Within PBEsol, Cu3Al2GaO6 (C2/m) is found to have a mean interatomic distance between gallium and its 6 nearest neighbouring atoms of 1.986 Å and a mean interatomic distance between aluminum and its 6 nearest neighbouring atoms of 1.914 Å.